Computed values

zincblende gallium arsenide (space group #216), C interstitial, charge state 0, 2 unpaired spins
functional: HSE06 (partly with r²SCAN force constants) + T-matrix and Boltzmann transport
remark: the same calculation in r2SCAN missed its lab check; leaves out scattering by the defect's spin or reorientation; from a small supercell, whose images affect the defect strongly; rough, as an atom is too loosely held to be harmonic
threshold defect concentration (lowering the lattice thermal conductivity at 300 K by 10%): 1.1e+19 cm⁻³
threshold defect concentration (lowering the lattice thermal conductivity at 300 K by 50%): 1.7e+20 cm⁻³

indium gallium zinc oxide (space group #160), Sb at the Zn position, ordered model, q = +2, 1 unpaired electron(s), no phonon–free-carrier scattering, direction-averaged
functional: PBEsol (partly with r²SCAN force constants) + T-matrix and Boltzmann transport
remark: the same calculation in r2SCAN missed its lab check on dopants that give free carriers; the defect's scattering is probably a little low; leaves out scattering by the defect's spin or reorientation; the real, disordered material conducts heat much less well
threshold defect concentration (lowering the lattice thermal conductivity at 300 K by 10%): 1.5e+19 cm⁻³
threshold defect concentration (lowering the lattice thermal conductivity at 300 K by 50%): 3e+20 cm⁻³